formula	symmetry	theory	remark	result
monoclinic SrMo2O16P4	P21/c	r2SCAN+U	-	B/G ratio 2.16; v_l 5.86 km s⁻¹; sound velocity v_T (shear mode) 3.14 km s⁻¹; average elastic wave velocity v_m 3.50 km s⁻¹; T_Debye 446 K; theoretical minimum κ_L 1.2 W m-1 K-1
monoclinic C11H13CuNO6	P21	r2SCAN+rVV10	-	a-axis electron effective mass 5.6 m0; b-axis electron effective mass 46 m0
monoclinic MoO5Te	Cc	r²SCAN	-	volume 14.4 Å3/atom
C8H13Cl2N5O4Zn	P-1	r2SCAN+rVV10	-	DOS effective mass m_d* of the conduction band 10 m0; effective conduction band density of states (300 K) 8e+20 cm^-3; energy separation to the next conduction band 0.06 eV; effective mass of holes 9.8 m0; density of states effective mass of holes 8.2 m0; hole effective density of states (Nv) at 300 K 5.9e+20 cm^-3
hexagonal SnPtDy	P-62m	r²SCAN	-	real part of the relative permittivity at 633 nm 2.2; dielectric loss factor ε″ at 633 nm wavelength 22
Ca2MgTcO6	P21/c	r²SCAN	-	main component V_zz of the EFG tensor at Ca -2.11 ×10²¹ V/m²; Ca quadrupolar asymmetry parameter η_Q 0.04; magnitude of the Ca quadrupole coupling constant 2.09 MHz; highest nuclear quadrupole resonance frequency of calcium 0.447 MHz; main component V_zz of the EFG tensor at Mg 0.83 ×10²¹ V/m²; Mg quadrupolar asymmetry parameter η_Q 0.28
tetragonal Sn3Pd4La2Si	P-4m2	r²SCAN	-	DOS at E_F with SOC 0.54 per eV per atom
hexagonal AuCaSi	P63/mmc	r²SCAN	-	magnetisation μ_0M 0.054 T; P(E_F) -13 %
tetragonal Cu2LaSb2O4Se2	I4/mmm	r2SCAN+rVV10	-	antimony 5s occupation number per atom 1.7; Sb 5s-band center vs. E_F (occupied states) -7.85 eV; antimony 5p occupation number per atom 1.5; Sb 5p-band center vs. E_F (occupied states) -5.16 eV; oxygen 2p occupation number per atom 4.9; O 2p-band center vs. E_F (occupied states) -4.43 eV
orthorhombic Ga4LaBa	Immm	r²SCAN	-	reflectivity for light of wavelength 450 nm 46 %; reflectivity for light of wavelength 550 nm 42 %; reflectivity for light of wavelength 633 nm 40 %; reflectivity for light of wavelength 650 nm 41 %
Cu3VSeS3	R3m	r²SCAN	-	sulfur 3p occupation number per atom 4.7; centre of gravity of the occupied S 3p states with respect to the top of the valence band -3.93 eV
DyH2I	R-3m	HSE06	4f levels left out	calculated bandgap energy 2.27 eV
orthorhombic W3BaO9	Pmma	r2SCAN+U	-	density of states at the Fermi energy 0.095 per eV per atom
Ca3MgZn8	R3m	r²SCAN	-	real part of the relative permittivity at 633 nm -19; dielectric loss factor ε″ at 633 nm wavelength 18
monoclinic K2C4O2S2·2H2O	P21/c	r2SCAN+rVV10	-	magnitude of the S quadrupole coupling constant 27.4 MHz; highest nuclear quadrupole resonance frequency of sulfur 15.2 MHz
monoclinic NaTaAs2O8	C2/m	r2SCAN shifted to the HSE06 gap	-	direct absorption edge (α = 1 μm⁻¹) 4.76 eV; calculated optical absorption onset relative to E_g 0.78 eV; direct absorption edge (α = 10 μm⁻¹) 5.51 eV; α at 589 nm (direct transitions only) 0.00 per μm; ideal solar cell efficiency for a 0.5 μm thick absorber with direct absorption only 0.0 %